Computed values

With PBEsol, with HSE06's band energies, we obtain for Sm2O2S in P-3m1 a τm (holes) of 9 fs, a hole mobility parallel to the c axis of a uniaxial crystal of 5 cm²/(V s), a μh (best axis, full matrix elements) of 18 cm²/(V s), an abs(S) at nh = 10¹⁸ cm⁻³ (same model) of 560 uV/K, a hole density-of-states effective mass (HSE06 bands) of 2.63 m_0 and an ab-plane electron mobility μe for tetragonal, trigonal or hexagonal symmetry of 52 cm²/(V s).
With PBEsol, with HSE06's band energies, we obtain for zinc-blende MgSe in F-43m a τm (holes) of 13 fs, a μh (best axis, full matrix elements) of 17 cm²/(V s), an abs(S) at nh = 10¹⁸ cm⁻³ (same model) of 540 uV/K, a hole density-of-states effective mass (HSE06 bands) of 2.15 m_0, a weighted electron mobility μ(m*_DOS/me)^(3/2) of 30 cm²/(V s) and a hole mobility weighted by the density-of-states effective mass to the power 3/2 of 54 cm²/(V s).